Simulation summary

Task: estimate the RPBE//r²SCAN+rVV10 result for α-quartz SiO2(10-10) with 7.6 vicinal silanols per nm², after replacing 5.3 OH per nm² by F (1.31 nm² slab cell).
Answer: modification-induced vacuum level shift, measured against the potential deep inside the slab 0.43 eV

Q: What does HSE06//r²SCAN+rVV10 give for β-phase Si3N4(0001) with 6.0 OH and 6.0 NH per nm² and 2.7 HCl per nm² adsorbed on it (1.50 nm² slab cell) (remark: a rebuilt layer, which a real surface needn't reach; the starting surface has a lower form)?
A: The modification-induced vacuum level shift, measured against the potential deep inside the slab is -0.90 eV.

Task: estimate the RPBE//r²SCAN+rVV10 result for TiO2-ended tetragonal SrTiO3(001) after HBr adsorption at 5.0 per nm² on the bare surface (1.21 nm² slab cell) (remark: a rebuilt layer, which a real surface needn't reach).
Answer: modification-induced vacuum level shift, measured against the potential deep inside the slab 1.30 eV

Q: What does RPBE//r²SCAN+rVV10 give for GaN(0001), with three F for every four top Ga atoms, after replacing 1.9 N per nm² by 3 F each (1.05 nm² cell) (remark: the polar slab has an unscreened field)?
A: The modification-induced vacuum level shift, measured against the potential deep inside the slab is -0.21 eV.

Q: What does r²SCAN+rVV10 give for Ge(111)–H (one H per surface Ge) after uptake of 21.7 O per nm² (1.25 nm² slab cell) (remark: a rebuilt layer, which a real surface needn't reach; this method missed its lab check on level shifts)?
A: The modification-induced vacuum level shift, measured against the potential deep inside the slab is 1.48 eV.

Q: What does r²SCAN+rVV10 give for hydroxylated bixbyite Y2O3(111), with 3.1 bridging OH per nm², after adsorbing 1.0 HF per nm² (1.94 nm² cell) (remark: a rebuilt layer, which a real surface needn't reach)?
A: The modification-induced vacuum level shift, measured against the potential deep inside the slab is -0.12 eV.